With r2SCAN meta-GGA, we obtain for CsN2 (No. 139) a D(E) averaged from about 0.2 eV below to about 0.2 eV above E_F of 0.654 states/eV per atom, a ⟨v_F⟩ of 3.792 10⁵ m/s, an intraband plasma frequency ω_p (isotropic average) of 3.363 eV, an ω_p (basal plane) of 2.905 eV, a c-axis unscreened plasma energy of 4.128 eV and an orientation-averaged ρλ product of 18.95 10⁻¹⁶ Ω m².
Calculations on Ni3Sn4 (C2/m) (+1.2% shear strain between [010] and [100]) with DFT (PBEsol) yield a D(E) averaged from about 0.2 eV below to about 0.2 eV above E_F of 0.414 states/eV per atom, a strain energy of 0.423 meV/atom and a shear stress of 0.639 GPa.
With SG4, we obtain for ZrTaSi (I4/mmm) (+3% shear strain between [001] and [100]) a D(E) averaged from about 0.2 eV below to about 0.2 eV above E_F of 0.502 states/eV per atom, a strain energy of 4.437 meV/atom and a shear stress of 2.668 GPa.
With DFT (PBEsol), we obtain for AgIn2 (Fm-3m) (on the lattice of CuIn2) a D(E) averaged from about 0.2 eV below to about 0.2 eV above E_F of 0.312 states/eV per atom and a ⟨v_F⟩ of 13.19 10⁵ m/s.
Calculations on La3SbBi2 (No. 164) with HSE03+SOC yield a D(E) averaged from about 0.2 eV below to about 0.2 eV above E_F of 0.147 states/eV per atom.
Calculations on Ti6O (No. 162) (+3.6% [0001] uniaxial strain, lateral dimensions fixed) with r2SCAN-L yield a D(E) averaged from about 0.2 eV below to about 0.2 eV above E_F of 0.834 states/eV per atom, a strain energy of 15.40 meV/atom and a tension-positive uniaxial stress of 8.904 GPa.
Calculations on NbMoSi4 (No. 12) (P = 6 GPa) with r2SCAN meta-GGA yield a D(E) averaged from about 0.2 eV below to about 0.2 eV above E_F of 0.259 states/eV per atom.
Calculations on Au2NiIn (No. 139) with DFT-LDA yield a D(E) averaged from about 0.2 eV below to about 0.2 eV above E_F of 0.477 states/eV per atom and a ⟨v_F⟩ of 7.885 10⁵ m/s.
Calculations on W2PtNi (No. 25) with r2SCAN+rVV10 yield a D(E) averaged from about 0.2 eV below to about 0.2 eV above E_F of 0.628 states/eV per atom and a ⟨v_F⟩ of 3.978 10⁵ m/s.
Calculations on NbIrCo2 (No. 123) (ε_biax = -1.6% in the (110) plane) with HSEsol yield a D(E) averaged from about 0.2 eV below to about 0.2 eV above E_F of 0.308 states/eV per atom, a ⟨v_F⟩ of 5.624 10⁵ m/s, a strain energy of 13.15 meV/atom and a half-trace of the in-plane stress tensor (compression negative) of -10.97 GPa.
With revTPSS, we obtain for Cd5S2Se2Te (No. 160) a D(E) averaged from about 0.2 eV below to about 0.2 eV above E_F of 0.126 states/eV per atom.
With r2SCAN meta-GGA, we obtain for Cu2Te2S (No. 12) (ε_biax = +3% in the (001) plane) a D(E) averaged from about 0.2 eV below to about 0.2 eV above E_F of 0.445 states/eV per atom, a strain energy of 6.301 meV/atom and a half-trace of the in-plane stress tensor (compression negative) of 1.364 GPa.